First-principles data

crystal	symmetry	theory	result
BaGaSn	P3m1	r²SCAN	nearest neighbours (Ga–Sn) 2.71 Å; nearest neighbours (Ba–Ga) 3.46 Å
Ca₃As₂ (calcium arsenide)	P3̄m1	r²SCAN+rVV10	nearest neighbours (Ca–As) 2.87 Å
Pt₂MgLi₂Si₂	R3̄m	r²SCAN	nearest neighbours (Pt–Si) 2.42 Å; nearest neighbours (Li–Pt) 2.70 Å; nearest neighbours (Mg–Pt) 2.79 Å
NiLa₂Si₃	P6/mmm	r²SCAN	nearest neighbours (Ni–Si) 2.28 Å; nearest neighbours (La–Si) 3.20 Å
In₃O₂F₅	Pnma	r²SCAN	nearest neighbours (In–F) 2.10 Å; nearest neighbours (In–O) 2.13 Å
C₉H₈O₂S	P2₁	r²SCAN+rVV10	nearest neighbours (C–H) 1.07 Å; nearest neighbours (C–C) 1.21 Å; nearest neighbours (O–S) 1.45 Å
UNi₂K₂Se₄	P1̄	r²SCAN	nearest neighbours (Ni–Se) 2.43 Å; nearest neighbours (U–Se) 2.83 Å; nearest neighbours (K–Se) 3.25 Å
TaMn₃Na₄S₈	R3̄m	r²SCAN	nearest neighbours (Ta–S) 2.47 Å; nearest neighbours (Mn–S) 2.48 Å; nearest neighbours (Na–S) 2.79 Å
Cr₂BiRbO₈	Pnna	r²SCAN	nearest neighbours (Cr–O) 1.61 Å; nearest neighbours (Bi–O) 2.20 Å; nearest neighbours (Rb–O) 2.88 Å
Sn₃AgTe₄	I4/mmm	r²SCAN+rVV10	nearest neighbours (Ag–Te) 3.03 Å; nearest neighbours (Sn–Te) 3.09 Å
InAg₄Ca₃	P4/mmm	r²SCAN	nearest neighbours (Ag–In) 3.06 Å; nearest neighbours (Ca–Ag) 3.06 Å
Ba3Sr4Ag4	Immm	r²SCAN	nearest neighbours (Sr–Ag) 3.33 Å; nearest neighbours (Ba–Ag) 3.57 Å
NaAg5F8	C2	r²SCAN	nearest neighbours (Ag–F) 2.13 Å; nearest neighbours (Na–F) 2.31 Å
InAgLiF₅	C2/c	r²SCAN	nearest neighbours (Li–F) 1.86 Å; nearest neighbours (In–F) 2.06 Å; nearest neighbours (Ag–F) 2.41 Å
C₁₀H₁₂Br₄N₂Pb	C2/m	r²SCAN+rVV10	nearest neighbours (N–H) 1.05 Å; nearest neighbours (H–C) 1.08 Å; nearest neighbours (N–C) 1.32 Å; nearest neighbours (H–Br) 2.15 Å; nearest neighbours (Pb–Br) 3.01 Å
PdIrTi₆	I4/mmm	r²SCAN	nearest neighbours (Ti–Ir) 2.70 Å; nearest neighbours (Ti–Pd) 2.70 Å; nearest neighbours (Ti–Ti) 2.80 Å